DFT results

Q: What does PBEsol give for Pb2ZrTiO6 [P4/mmm]?
A: The hole mass (harmonic mean over directions) is 0.432 m_e.

Task: estimate the PBE result for AlInN$_{4}$Sc$_{2}$ [P2/m, No. 10] ((010) biaxial strain, ε = -2%) (remark: doubtful).
Answer: hole mass (harmonic mean over directions) 0.459 m_e

Q: What does PBEsol give for AlAsInP [R3m, No. 160] ((0001) biaxial strain, ε = -1%)?
A: The hole mass (harmonic mean over directions) is 0.157 m_e, the energy relative to the unstrained cell is 2.202 meV/atom and the mean in-plane stress, positive in tension is -1.472 GPa.

Q: What does PBEsol give for NbO$_{5}$Ta [Pm, No. 6] ((001) biaxial strain, ε = +2%) (remark: doubtful)?
A: The hole mass (harmonic mean over directions) is 2.213 m_e.